InAlSb2 [P3m1], -1% uniaxial strain along [11-20]; r2SCAN (remark: without LO-TO splitting); ω<sub>max</sub>(Γ) 310 1/cm